Computed values

CoSb3 skutterudite, (301) slab, spin-paired calculation
functional: r²SCAN
remark: may be polar
surface energy: 1.04 J/m^2

PaMn2 (P63/mmc)
functional: r²SCAN
highest magnetic moment on any atom: 3.31 Bohr magnetons
spontaneous magnetization: 0.44 T
absolute DOS spin polarization at E_F: 23 %

LiAg2O3 (Pmmn)
functional: r²SCAN
atomic volume: 11.8 Å³ per atom

KNa2PO4 (P-421c)
functional: r2SCAN, for one domain at 0 K
magnitude of d_33 along [001]: 0.0 pC/N

ordered Cd0.25Zn0.75MnS2 (Cmm2)
functional: r²SCAN
atomic volume: 21.1 Å³ per atom

Zn6Mn5Ge3N14 (P3)
functional: r²SCAN
crystallographic density D_x: 5.61 g/cc
decomposition energy (negative if stable): 119 meV atom⁻¹
cohesive energy: 3.94 eV atom⁻¹

Nb5TcNi2B6 (Cm), (001) slab, spin-paired calculation
functional: r²SCAN
surface energy: 3.23 J/m^2

calcite-type ScBO3 (R-3c), (10-14) slab
functional: r2SCAN+rVV10
ionization potential: 7.12 eV

TaWB2 (Pmc21)
functional: r²SCAN
crystallographic density D_x: 14.89 g/cc
decomposition energy (negative if stable): 8 meV atom⁻¹
cohesive energy: 7.71 eV atom⁻¹
electronic density of states at the Fermi level N(E_F): 0.36 per eV per atom

CsHf3Bi4Sb (P3m1)
functional: r²SCAN
E_form: -0.35 eV atom⁻¹

Li6C3Cl2 (P21/c)
functional: HSE
E_form: -0.69 eV atom⁻¹

RbCuTeS3 (P213)
functional: r2SCAN+rVV10
G: 6 GPa
E-modulus: 16 GPa